Calculated properties

ReFeB2 (Amm2), on the lattice of MnFeB2; DFT (r2SCAN); average nearest-neighbour interatomic distance: 1.962 Å; Re-site bond length averaged over the 7 nearest neighbours: 2.193 Å
monoclinic Y2H2SeS3 (Pm); DD-r²SCANH; theoretical VBM–CBM gap: 3.6 eV
monoclinic CaTiSnO5 (C2/c); DFT-PBEsol; average volume per atom: 13 Å³/atom
BaTa2As2O11 (R-3m), +2.4% biaxial strain in the (11-20) plane; GW (G₀W₀@HSE06); theoretical smallest valence-to-conduction band gap at the same k-point: 5.183 eV
rhombohedral NaBa2AgBr6 (R3), at 1 GPa; hybrid DFT (HSE06); theoretical VBM–CBM gap: 4.3 eV
cubic RuPtGaAl (F-43m); DFT-PBEsol; Debye temperature derived from elastic moduli: 340.6 K
tetragonal ordered CuAl0.5In0.5Se2 (I-4); DFT-PBEsol; Voigt–Reuss–Hill shear modulus: 25.38 GPa; Young's modulus E in the Hill approximation: 67.65 GPa; highest phonon frequency at q = 0 for the cell used in the calculation: 338.2 cm-1; energy relative to the composition-weighted average of CuInSe2 and CuAlSe2 in their I-42d forms: 4.174 meV/atom; isotropic Poisson ratio (VRH): 0.333; v_L (polycrystal): 4.351 km/s
Ba2BiSbO6 (C2/m), +1% uniaxial strain along [100]; DFT-PBEsol; lowest ω_opt(Γ) (< 0 if imaginary): 41.33 cm-1; mean electronic dielectric constant ε_∞: 5.529; directionally averaged long-wavelength refractive index: 2.351
trigonal ordered CaAuP0.5Sb0.5 (P3m1), at 1 GPa; SevenNet-l3i5 (machine-learned potential) (remark: without LO-TO splitting); highest optical phonon frequency at Γ: 187 cm-1
tetragonal RbSr2Ca3 (P4/mmm), on the lattice of BaSr2Ca3; hybrid DFT (HSE06); theoretical VBM–CBM gap: 0.0 eV
AgInCl4 (I-4), at 6 GPa; DFT (LDA); average volume per atom: 21 Å³/atom
monoclinic ordered Sr0.5Ca0.5Se2 (P2/c); SCAN+rVV10; directional harmonic mean hole mass ⟨1/m_h*⟩⁻¹: 0.533 m_e
Ti8Al2BiSb (P-1); DFT (r2SCAN); formation enthalpy: -0.3 eV per atom
Cd5Hg3Se4Te4 (R3m); DFT-PBEsol; formation enthalpy: -0.3 eV per atom
cubic BaSrAgBi (F-43m), at 6 GPa; LC-ωPBE+SOC; theoretical VBM–CBM gap: 3.7 eV
orthorhombic SrCuO2; r²SCAN+SOC; average volume per atom: 14 Å³/atom